Simulation summary

non-crystalline InGaZnO4 formed by cooling at 270 kelvin per picosecond, O atom (bonded to 3 Ga; 3.75 Å from the defect) at interstitial H (charge -1; as a hydroxyl; nearest metals In at 2.5 Å, In at 2.5 Å, In at 2.8 Å, Zn at 2.8 Å and In at 3.0 Å) by DFT-r2SCAN (remark: such values missed their lab check; a learned potential made the glass; metals trap two of the electrons, and in HSE06 such forms are almost never as stable as charge +1) => quadrupole coupling C_Q of ¹⁷O 6.47 MHz, field-gradient asymmetry η 0.39